Calculated properties

crystal  case  functional  remark  ¹⁷O NMR quadrupolar coupling parameter C_Q [MHz]  EFG asymmetry parameter η
amorphous indium gallium zinc oxide with an atomic ratio of In:Ga:Zn = 4:2:3  O atom (bonded to 3 In; to 4 In without the defect; 2.94 Å from the defect) at an O vacancy holding two H (charge +2; as one H on metal and a hydroxyl; the missing O was bonded to 3 In; nearest metals In at 2.1 Å, In at 2.5 Å, Zn at 2.8 Å, In at 2.9 Å and Zn at 3.4 Å)  r2SCAN  such values missed their lab check; a learned potential made the glass; the sign means little, as η is near 1  -2.57  0.97